Sr₃PCl₃ [Pm-3m, cubic] by DFT-PBEsol => hole conductivity effective mass (directional harmonic mean) 0.388 m₀, polycrystalline shear modulus in the Voigt-Reuss-Hill approximation 23.55 GPa, E_VRH 58.33 GPa, elastic stiffness constant C11 91.04 GPa, elastic stiffness constant C12 10.30 GPa
VAu₃S₂Te₂ [Cmm2, orthorhombic] by DFT-PBEsol => hole conductivity effective mass (directional harmonic mean) 0.308 m₀, polycrystalline shear modulus in the Voigt-Reuss-Hill approximation 17.52 GPa, E_VRH 45.60 GPa, ν_VRH 0.301, longitudinal sound velocity vl (polycrystalline) 2.848 km s⁻¹
ordered In₀.₄Al₀.₆P [I-4m2, tetragonal] by DFT (LDA) => hole conductivity effective mass (directional harmonic mean) 0.266 m₀
ordered Cs₀.₅Rb₀.₅NaSe [P4mm, tetragonal] by DFT-PBEsol => hole conductivity effective mass (directional harmonic mean) 1.053 m₀, polycrystalline shear modulus in the Voigt-Reuss-Hill approximation 10.19 GPa, E_VRH 26.21 GPa, elastic stiffness constant C11 37.68 GPa, elastic stiffness constant C12 7.32 GPa